Calculated properties

We ran an optimally tuned hybrid (PBE-based) on tetragonal CsAlI4 [I-4] and found that its tuned short-range exact-exchange mixing parameter is 47.1 % and its WF spread Ω for the orbital used to tune the hybrid is 2.44 Å².
We ran an optimally tuned hybrid (PBE-based) on K2PoO3 [Cm] and found that its tuned short-range exact-exchange mixing parameter is 21.9 % and its WF spread Ω for the orbital used to tune the hybrid is 3.59 Å².
When CsCuWSe4 [I-4] is calculated with an optimally tuned hybrid (PBE-based), the tuned short-range exact-exchange mixing parameter is 23.6 % and the WF spread Ω for the orbital used to tune the hybrid is 3.01 Å².
When cubic perovskite CsMgF3 is calculated with an optimally tuned hybrid (PBE-based), the tuned short-range exact-exchange mixing parameter is 43.5 % and the WF spread Ω for the orbital used to tune the hybrid is 0.60 Å².
When KCuO [I4/mmm] is calculated with an optimally tuned hybrid (PBE-based), the tuned short-range exact-exchange mixing parameter is 25.4 % and the WF spread Ω for the orbital used to tune the hybrid is 1.87 Å².
We ran an optimally tuned hybrid (PBE-based) on SrBeF4 [I41/a] and found that its tuned short-range exact-exchange mixing parameter is 46.5 % and its WF spread Ω for the orbital used to tune the hybrid is 0.57 Å².
We ran an optimally tuned hybrid (PBE-based) on Ba2OSe [P4/nmm] and found that its tuned short-range exact-exchange mixing parameter is 38.5 % and its WF spread Ω for the orbital used to tune the hybrid is 2.84 Å².
We ran an optimally tuned hybrid (PBE-based) on trigonal Cs2HfF6 [P-3m1] and found that its tuned short-range exact-exchange mixing parameter is 42.6 % and its WF spread Ω for the orbital used to tune the hybrid is 1.18 Å².